Calculated properties

orthorhombic ZnSb (010) (Pbca, orthorhombic), 3.8 Å thick layer
functional: DFT-PBE
remark: doubtful: it includes the strain energy of another functional's geometry
surface energy: 0.25 J/m²

BiBaO2Br (100) (I4mm, tetragonal), 4.1 Å thick layer
functional: DFT-PBE
remark: doubtful: it includes the strain energy of another functional's geometry
surface energy: 0.32 J/m²